First-principles data

1. reaction NH3* → NH2* + H* on Ru(0001) precovered with 1.3 dmpd per nm², 1.59 nm² cell, dmpd: 2,4-dimethylpentadienyl: rev-vdW-DF2 (remark: this method missed its lab check on clean surfaces' barriers; any barrier to entering the layer is left out) transition-state energy relative to the gas-phase reactant 0.22 eV
2. dissociation of adsorbed NH₃ into adsorbed NH₂ and H on the Ir(111) surface precovered with 1.9 MeCp ligands per nm², cell cross-section 1.61 nm^2: rev-vdW-DF2 (remark: this method missed its lab check on clean surfaces' barriers; any barrier to entering the layer is left out) transition-state energy relative to the gas-phase reactant 0.20 eV
3. cleavage of adsorbed CH₃C(CH₃)O into adsorbed CH₃CCH₃ and one O adatom on the Si-terminated (021) face of TiSi₂ in the C49 structure (lattice constants ordered a < c < b): optB88-vdW//rev-vdW-DF2 (remark: the same calculation in rev-vdW-DF2 missed its lab check) transition-state energy relative to the gas-phase reactant -1.06 eV
4. reaction Mo((CH3)3CN)2(N(CH3)2)2* → Mo((CH3)3CN)2(CH3NCH2)(N(CH3)2)* + H* on Mo(110) precovered with 11.4 Si per nm², cell cross-section 1.75 nm^2: r2SCAN+rVV10//rev-vdW-DF2 (remark: the same calculation in rev-vdW-DF2 missed its lab check on clean surfaces' barriers; the barrier may be too high, as the path starts above the reactants' lowest state) transition-state energy relative to the gas-phase reactant -2.01 eV, difference in gas-referenced transition-state energy between the covered and clean surfaces (covered − clean) 2.82 eV
5. bond-breaking step RhCl(CO)₂* → Rh(CO)₂* + chlorine adatom on rhodium (111) with a preadsorbed CO density of 7.9 nm⁻², cell cross-section 1.01 nm^2: RPBE//rev-vdW-DF2 (remark: the barrier may be too high, as the path starts above the reactants' lowest state; the layer rearranges into a higher form than its reference, and a lower one may exist; any barrier to entering the layer is left out) transition-state energy relative to the gas-phase reactant 0.29 eV
6. MoO₂I₂(a) → MoO₂I(a) + I(a) on the Si-terminated (112) face of the tetragonal polymorph of MoSi₂: r2SCAN+rVV10//rev-vdW-DF2 (remark: the same calculation in rev-vdW-DF2 missed its lab check; the barrier may be too low, as DFT didn't follow the whole path) transition-state energy relative to the gas-phase reactant -3.58 eV
7. the reaction SiCl2F2* → SiClF2* + Cl* on Si-terminated NiSi2(111): RPBE//rev-vdW-DF2 transition-state energy relative to the gas-phase reactant 1.15 eV
8. reaction Cu(dmap)2* → Cu(CH3N(CH3)CH2CH(CH2)O)(dmap)* + H* on Al-terminated θ-CuAl2(001) precovered with 1.6 dmap per nm², 1.83 nm² cell, dmap: 1-dimethylamino-2-propoxide: r2SCAN+rVV10//rev-vdW-DF2 (remark: the same calculation in rev-vdW-DF2 missed its lab check on clean surfaces' barriers; the surface itself rearranges; the layer rearranges into a higher form than its reference, and a lower one may exist; a lower path, on which other bonds change too, may exist) transition-state energy relative to the gas-phase reactant -1.02 eV